Computed values

With r²SCAN+rVV10, we obtain for SbFeO₃ (No. 160) (+1.5% uniaxial strain along [0001]) a computed band gap of 1.76 eV.
Calculations on SnGeS2 (Pmc21) with GW (G0W0@PBE) yield a computed band gap of 1.17 eV.
Calculations on Pb2ZrHfO6 (Pmm2) (+1% biaxial strain in the (001) plane) with HSE06@PBE yield a computed band gap of 3.21 eV.
With WC, we obtain for Si₃Ge₂Sn (No. 156) a computed band gap of 0.00 eV.